Computed values

rhombohedral Pb3MgCl8 in R-3m by r2SCAN+rVV10 -> mean Bader charge on lead atoms 1.33 e, mean Bader charge on magnesium atoms 1.75 e, mean Bader charge on chlorine atoms -0.72 e
rhombohedral La4Ir3 in R-3m by r2SCAN -> mean Bader charge on lanthanum atoms 1.35 e, mean Bader charge on iridium atoms -1.81 e
orthorhombic Ca2NiRh2 in Immm by r2SCAN -> mean Bader charge on calcium atoms 1.33 e, mean Bader charge on nickel atoms -0.45 e, mean Bader charge on rhodium atoms -1.10 e
Sc6Ru5Au in Immm by r2SCAN -> mean Bader charge on scandium atoms 1.51 e, mean Bader charge on ruthenium atoms -1.49 e, mean Bader charge on gold atoms -1.58 e
monoclinic V6O11F in C2 by r2SCAN+U -> mean Bader charge on vanadium atoms 2.20 e, mean Bader charge on oxygen atoms -1.13 e, mean Bader charge on fluorine atoms -0.77 e
Rb2NaNpBr6 in P21/c by r2SCAN+U -> mean Bader charge on rubidium atoms 0.87 e, mean Bader charge on sodium atoms 0.88 e, mean Bader charge on neptunium atoms 1.99 e, mean Bader charge on bromine atoms -0.77 e
monoclinic AgSn2SbTe4 in P2/m by r2SCAN+rVV10 -> mean Bader charge on silver atoms 0.23 e, mean Bader charge on tin atoms 0.67 e, mean Bader charge on antimony atoms 0.52 e, mean Bader charge on tellurium atoms -0.52 e
orthorhombic Cu3Al in Pnma by r2SCAN -> mean Bader charge on copper atoms -0.49 e, mean Bader charge on aluminum atoms 1.48 e